Simulation summary

Formula	System	Functional	Integrated spin magnetization in the atom's Voronoi volume [electrons]
monoclinic HfO₂	complex formed by carbon on the oxygen site and lanthanum on the hafnium site, charge -2, spin 1/2, on the O site with 4 Hf at a mean 2.20 Å, about C1 symmetry, nucleus: La with 6 O at 2.25 to 2.46 Å and 1 C at 2.37 Å, part of the defect, 2.37 Å from the atom with the most spin	r2SCAN on HSE06 geometries	0.089